DFT results

AgPd2PtS4 (space group P4_2/m), (120) surface plane
functional: r2SCAN
surface energy σ: 0.79 J/m^2

Sr3CaHf4O12 (space group Pm)
functional: HSE06
calculated minimum direct energy gap: 5.91 eV
calculated band gap with SOC: 5.81 eV

Rh6AgGa5 (space group Cmmm)
functional: r2SCAN
bulk modulus B0: 205 GPa

tetragonal NaTaO3, (102) surface plane
functional: r2SCAN
surface energy σ: 1.07 J/m^2